DFT results

extra Cd atom in OSG (SiCOH) in which one quarter of the bridges are CH2, charge +1, mean over cells' lowest sites by r2SCAN (remark: this method missed its lab check; the glass is a bond-switching model) => distance between Cd and the closest atom 2.47 Å
Cd interstitial in a-SiO2, charge +2, mean over cells' lowest sites by r2SCAN (remark: this method missed its lab check; a learned potential made the glass) => distance between Cd and the closest atom 2.26 Å
Cd-atom interstitial in amorphous SiCN:H film material with hydrogen concentration of 39 at.%, charge +2, mean over cells' lowest sites by r2SCAN (remark: this method missed its lab check; the glass is a bond-switching model) => distance between Cd and the closest atom 2.08 Å
interstitial Cd in fluorinated silica glass (SiOF) containing 7% F, charge 0, mean over cells' lowest sites by r2SCAN (remark: this method missed its lab check; the glass is a bond-switching model) => distance between Cd and the closest atom 3.13 Å